DFT results

InAl3As4 (space group P-43m), Si on In's site, an ordered alloy; HSE06 hybrid DFT (remark: a charge may not be stable; a further charge may be stable; this method missed its lab check); highest stable defect charge state 1 e; lowest thermodynamically stable charge state -1 e
B1 lead selenide, Li_Pb defect; DD-RSH-CAM (remark: this method missed its lab check); highest stable defect charge state 0.00 e; lowest thermodynamically stable charge state -1 e
cristobalite-like germanium diselenide (space group I-42d, no. 122), I_Se defect; HSE06 hybrid DFT (remark: this method missed its lab check); highest stable defect charge state 1 e; lowest thermodynamically stable charge state -1 e
C-type yttrium oxide, Fe_Y defect, lattice site of multiplicity 8 and Wyckoff letter a, bonded to 6 O, bond lengths averaging 2.28 Å; DD-RSH-CAM (remark: a further charge may be stable; this method missed its lab check); highest stable defect charge state 2 e
Zn4SeS3 (space group P-43m, no. 215), Au_Zn defect, atomically ordered alloy; HSE06 hybrid DFT; highest stable defect charge state 1 e; lowest thermodynamically stable charge state -1 e
cubic gallium phosphide, Au_Ga defect; DD-RSH-CAM (remark: a further charge may be stable); highest stable defect charge state 0.00 e; lowest thermodynamically stable charge state -2 e
Al2SbAs (space group P-4m2, no. 115), B_As defect, atomically ordered alloy; HSE06 hybrid DFT (remark: a further charge may be stable); highest stable defect charge state 0.00 e; lowest thermodynamically stable charge state -2 e
Ga3AlP4 (space group P-43m, no. 215), H_P defect, atomically ordered alloy; DD-RSH-CAM; highest stable defect charge state 2 e; lowest thermodynamically stable charge state -2 e